1. amorphous In-Ga-Zn oxide (In:Ga:Zn = 4:2:3), O atom (neighbours Zn at 2.09 Å (which has 3 O), In at 2.12 Å (5 O), In at 2.15 Å (6 O), In at 2.20 Å (6 O); 2.58 Å from the defect) at an O vacancy holding one H (charge +1; as H on metal; the missing O was bonded to 1 In, 1 Ga and 2 Zn; nearest metals Zn at 1.8 Å, Zn at 2.1 Å, In at 2.5 Å, Ga at 2.9 Å and Zn at 3.4 Å): r²SCAN (remark: such values missed their lab check; a learned potential made the glass) nuclear quadrupole coupling constant C_Q of ¹⁷O 2.04 MHz, asymmetry ηQ of the quadrupole coupling tensor 0.65
2. amorphous InGaZnO4, Zn atom (with a share of the trapped electrons; neighbours O at 2.05, 2.16, 2.17 and 2.24 Å; nearest metal Ga at 2.58 Å; 1.93 Å from the defect) at an O vacancy (charge 0; the missing O was bonded to 2 Ga and 1 Zn; nearest metals Ga at 1.3 Å, Zn at 1.9 Å, Ga at 2.5 Å, Ga at 3.1 Å and Zn at 3.4 Å): HSE06 on r2SCAN geometries (remark: such values missed their lab check; a learned potential made the glass) C_Q (e²qQ/h) of ⁶⁷Zn -15.6 MHz, asymmetry ηQ of the quadrupole coupling tensor 0.69
3. the gas-phase dissociative ionization e⁻ + BCl(NEt2) → B(NEt2) + Cl⁺ + 2 e⁻: CCSD(T)//ωB97X-D3(BJ) (remark: not checked against measurements) reaction threshold energy from thermochemistry at 0 K 16.55 eV
4. polar orthorhombic HfO2 (space group 29) with cation-site Ca at 6.25% and compensating O vacancies on 3.12% of the O sublattice, σ = 0, Hf30Ca2O62 SQS (one configuration), lowest path found for P reversal of 32 f.u., no constraint on the path: r2SCAN+rVV10 (remark: not checked against measurements) polarization reversal barrier 26.6 meV per formula unit
5. transition state for the gas-phase ligand-exchange reaction SiHCl3 + SiH3N(CH3)2 → SiCl3N(CH3)2 + SiH4, reaction path with spin multiplicity 1: ωB97X-D3(BJ) r(Si–H) for the bond being formed 1.64 angstrom, Mayer bond order of the forming Si-H bond 0.53
6. gaseous AuCl(PH3), name: chloro(phosphine)gold: CCSD(T)//ωB97X-D3(BJ) (remark: not checked against measurements) first vertical ionization energy 9.63 eV, adiabatic ionisation energy 9.54 eV, EA_v 0.36 eV
7. a-InGaZnO (In:Ga:Zn = 1:3:6), Zn atom (bonded to 5 O; 2.45 Å from the defect) at interstitial H (charge -1; as a hydroxyl; nearest metals Zn at 2.5 Å, Zn at 2.6 Å, Zn at 2.7 Å, Ga at 2.8 Å and Ga at 2.8 Å): r²SCAN (remark: not checked against measurements; a learned potential made the glass; metals trap two of the electrons, and in HSE06 such forms are almost never as stable as charge +1; without the cell's charged background, about 0.2 eV higher per unit of positive charge; with the core hole its sign may differ) Zn 1s binding energy shift in the initial-state approximation, relative to the Zn mean in the pristine film -0.08 eV, initial-state zinc 1s core-electron binding energy minus that of the same atom without the defect 0.02 eV
8. H-covered GaN(0001)-(2×2) surface with N adatoms, reaction H* + H* → H2(g) (recombinative desorption) at an adatom and the nearest rest atom (N-H and Ga-H), 1.05 nm² simulation cell: transition-state theory on RPBE//r2SCAN+rVV10 (remark: r2SCAN+rVV10 missed its lab check on barriers) log₁₀ of the first-order rate constant for barrier crossing at 700 °C, in s⁻¹ -0.9, log₁₀ of the first-order rate constant for barrier crossing at 900 °C, in s⁻¹ 1.6, log₁₀ of the first-order rate constant for barrier crossing at 1100 °C, in s⁻¹ 3.3